Calculated properties

We ran r²SCAN on Co3FeNi4 (Immm) (biaxially strained by +1.6% in the (100) plane, cell otherwise fixed) and found that its average nearest-neighbor distance ⟨dNN⟩ is 2.469 Å, its d_min(Co–first shell) is 2.467 Å and its distance from Co to its farthest first-shell neighbor is 2.560 Å.

In the lab, unstrained AlAs (zinc blende, F-43m) shows a band gap of 2.15 eV (300 K, indirect). We ran GW (G₀W₀@PBE) on WZ aluminum arsenide (-1% strain applied along the [0001] axis) and found that its calculated band gap is 2.3 eV.